1. rhombohedral Sn2Te2Se (R-3m, #166): rVV10 formation enthalpy -0.26 eV/atom
2. orthorhombic ordered Sn1.5Ge2.5C(010) slab (Imm2, #44), 7.7 Å film: HSE06 hybrid DFT calculated band gap 0.00 eV
3. tetragonal CaIn6Ga (P4/mmm, #123), neutral vacancy on the indium sublattice (VIn) (site 1 of 2), 32-atom cell: r2SCAN meta-GGA D(E) averaged from about 0.4 eV below to about 0.4 eV above EF 0.446 states/eV per atom
4. zinc-blende AlAs(110) slab, 12.1 Å film: GGA-PBEsol calculated band gap 0.91 eV [experiment: bulk AlAs (zinc blende, F-43m): band gap 2.2 eV (300 K)]
5. Pt3Ni2Al (Cmmm), (010) surface, 5.8 Å film: r2SCAN meta-GGA D(E) averaged from about 0.2 eV below to about 0.2 eV above EF 0.788 states/eV per atom, electron spin polarization in an energy window around EF -59.53 %, maximum site-projected spin moment 1.248 μ_B
6. tetragonal CaPtZnAl2 (I4mm, #107), gold incorporated on the zinc sublattice (AuZn), 1 in 9: optPBE-vdW D(E) averaged from about 0.4 eV below to about 0.4 eV above EF 0.485 states/eV per atom
7. cubic MoCoSi (F-43m, #216): DFT-LDA calculated band gap 0.00 eV
8. tetragonal ReOCl4 (I4, #79), neutral vacancy on the chlorine sublattice (VCl), 30-atom cell: GGA-PBEsol net spin magnetic moment per cell 6 μ_B, maximum site-projected spin moment 1.297 μ_B
9. Mg2Zn5Hg3S6Se4 (C2): PET-OMat-S (machine-learned potential) cell volume per atom 24.0 A^3/atom
10. Ir2NiGa (Fm-3m): r2SCAN meta-GGA D(E) averaged from about 0.4 eV below to about 0.4 eV above EF 0.648 states/eV per atom, electron spin polarization in an energy window around EF -54.15 %, maximum site-projected spin moment 1.072 μ_B
11. cubic In3Te4 (P-43m, #215): r2SCAN meta-GGA unit-cell parameter a 6.450 Å
12. CrSbSe (P213), (001) surface, 12.6 Å film: GGA-PBEsol ionization energy 4.80 eV
13. epsilon-InSe, 2D form, 2 layers: PBEsol+D3 ionization energy 5.66 eV
14. orthorhombic MnCu3O4 (Fmmm, #69): r2SCAN meta-GGA cell volume per atom 11.1 A^3/atom
15. cubic ZrRuIrAl(110) slab (F-43m, #216), 4.4 Å film: vdW-DF3-opt1 WF 4.40 eV
16. anti-CdI2-type Ta2C: SCAN+rVV10 D(E) averaged from about 0.4 eV below to about 0.4 eV above EF 0.244 states/eV per atom
17. MgAl2Se4 (R-3m), sheet, 2 layers: DFT-LDA calculated band gap 1.18 eV
18. hexagonal Fe3GeTe2 (P6_3/mmc, #194), 2D form, 2 layers: r2SCAN+rVV10 net magnetic moment μ 1.17 Bohr magnetons per atom
19. monoclinic Ru3Pt2Ni(010) slab (Cm, #8), 5.4 Å film: GGA-PBEsol (remark: doubtful) surface energy per unit area 2.98 J m⁻²
20. tetragonal NaPoSe2(110) slab (I4_1/amd, #141), 8.4 Å film: HSE06 hybrid DFT calculated band gap 0.70 eV
21. hR24-WB3 (R-3m, #166), phosphorus incorporated on the boron sublattice (PB), 1 in 24: LAK (remark: doubtful: it includes the strain energy of another functional's geometry) substitution energy E_sub 2.74 eV
22. monoclinic MoAl4 (Cm, #8): mBEEF (remark: doubtful: it includes the strain energy of another functional's geometry) formation enthalpy -0.28 eV/atom
23. monoclinic In4Ga3Sb7 (Cm, #8), neutral vacancy on the gallium sublattice (VGa) (site 1 of 3), 42-atom cell: SOGGA net spin magnetic moment per cell 0.978 μ_B, maximum site-projected spin moment 0.099 μ_B
24. Fe10Si, (100)-oriented film, about 10 Å thick, with Ru for the outermost Fe: BLYP D(E) averaged from about 0.2 eV below to about 0.2 eV above EF 1.111 states/eV per atom, electron spin polarization in an energy window around EF -4.71 %, maximum site-projected spin moment 2.588 μ_B
25. tetragonal V4W3Cr (P4/mmm, #123): GGA-PBEsol lowest zone-centre optic mode frequency (negative when imaginary) 51.39 1/cm
26. ZrSn2SSe5 (Cm), sheet, 2 layers: HSE12s (remark: doubtful) ionization energy 6.59 eV
27. B1 NaCl(001) slab, 14.0 Å film: PBEsol+D3(BJ) EA 1.55 eV [experiment: NaCl (rock salt, Fm-3m): electron affinity 0.5 eV (single crystal, from lowering of Na work function at Na colloids in NaCl, photoconductivity versus photoemission threshold)]
28. BaMgAgGa (R3m), neutral Mg-on-Ba antisite, 32-atom cell: r2SCAN meta-GGA D(E) averaged from about 0.4 eV below to about 0.4 eV above EF 0.486 states/eV per atom
29. rhombohedral Ti8C5 (R-3m, #166): optB86b-vdW (remark: doubtful: the average over energy may be far from the value at the Fermi level itself, and can even change the other way) D(E) averaged from about 0.4 eV below to about 0.4 eV above EF 0.522 states/eV per atom
30. tetragonal IrCo2Ni (P4/mmm, #123), aluminum incorporated on the cobalt sublattice (AlCo), 1 in 16: r2SCAN+rVV10 D(E) averaged from about 0.4 eV below to about 0.4 eV above EF 0.830 states/eV per atom, electron spin polarization in an energy window around EF -43.99 %, net spin magnetic moment per cell 41.83 μ_B, maximum site-projected spin moment 2.134 μ_B
31. ScMn6Ge6 (P6/mmm): PBEsol+DMFT maximum PM-phase persistent d-shell moment 1.816 μ_B, max. instantaneous d moment 2.563 μ_B
32. monoclinic Ag4Hg2Sn2SeS3Te4 (Cm, #8): PET-OMAD-S (machine-learned potential) transverse elastic wave velocity in the polycrystal 1.397 km/s, Debye temperature (elastic) 153.5 K